Calculated properties

1. the reaction SiH2I* → SiH2* + I* on Mo(321): harmonic transition-state theory on rev-vdW-DF2 (remark: this method missed its lab check on barriers; the saddle is mainly another motion than the bond's breaking) log10 of the forward rate constant in s⁻¹ (200 °C) 11.0, log10 of the forward rate constant in s⁻¹ (300 °C) 11.2, log10 of the forward rate constant in s⁻¹ (400 °C) 11.4, log10 of the backward rate constant in s⁻¹ (300 °C, per site at unit coverages) -7.0
2. N<sub>2</sub>* → 2 N* on Ru(10-11): harmonic transition-state theory on r2SCAN+rVV10//rev-vdW-DF2 (remark: the same calculation in rev-vdW-DF2 missed its lab check on barriers) log10 of the forward rate constant in s⁻¹ (200 °C) 3.8, log10 of the forward rate constant in s⁻¹ (300 °C) 5.4, log10 of the forward rate constant in s⁻¹ (400 °C) 6.6, log10 of the backward rate constant in s⁻¹ (300 °C, per site at unit coverages) -8.9, log10 of the reaction probability per collision from the gas (300 °C) -2.0